Ta2Nb4As3P3 (Cm), neutral Ta vacancy (next to 2 As and 4 P), 36-atom cell, from the pure elements | PBEsol | defect formation energy: 3.98 eV
Pt3Hf2Mg2 (R-3m) | MACE-MPA-0 (machine-learned potential) | single-crystal elastic constant C44: 39.96 GPa | Poisson's ratio νH in the Hill approximation: 0.334 | vL (polycrystal): 3.630 km/s | isotropic aggregate VS: 1.814 km/s | θD^el: 226.2 K